ordered CsBr0.5I0.5 (P4/mmm, no. 123) was studied in PBE+SOC, where its calculated band gap equals 3.47 eV.
Within revPBE, ordered Ga0.5Al0.5N (P3m1, no. 156) (remark: doubtful: it includes the strain energy of another functional's geometry) is found to have a formation energy of -0.92 eV per atom.
Within MACE-MPA-0 (machine-learned potential), the point defect V(Nb)^{×} in beta-Nb2N (supercell of 27 atoms, under nitrogen-rich conditions) is found to have a formation energy of 1.24 eV.
The (110) surface of 3C-SiC (F-43m) (4.6 Å film, hydrogen-capped) was studied in HSE06@PBE, where its calculated smallest direct gap equals 3.859 eV. In experiments on bulk SiC (3C, F-43m), the smallest direct gap is 6.0 eV (298 K).
Within PBE+D3(BJ), the (110) surface of CsRbSnBr6 (F-43m) (11.8 Å film) is found to have an electron affinity of 4.87 eV.
Within PBEsol, a (001)-oriented α-PtTi surface (t_film = 14.5 Å) is found to have a work function of 3.93 eV.
a (010)-oriented PdPtSi2 surface (Pmc2_1, no. 26) (t_film = 17.8 Å) was studied in r2SCAN+SOC (remark: doubtful: it includes the strain energy of another functional's geometry), where its surface energy equals 2.10 J/m².
Within r2SCAN+D3(BJ), the point defect V(Nb)^{×} in WNbSSe3 (P3m1, no. 156) (24-atom simulation cell, with respect to the elemental phases) is found to have a formation energy of 5.03 eV.